At the rSCAN level, ordered Sc0.8Al0.1In0.1N [P4/m] (remark: doubtful: it includes the strain energy of another functional's geometry) shows a ΔEf of -1.9 eV/atom.

According to DFT (PBE), ordered Sc0.25Ga0.5Al0.25N [P2/m] has a ΔEf of -0.7 eV/atom.

According to WC, In2NP [P3m1] has a ΔEf of 0.0 eV/atom.

According to rev-vdW-DF2, ordered NbMoS2.5Se1.5 [P3m1] has a ΔEf of -1.0 eV/atom.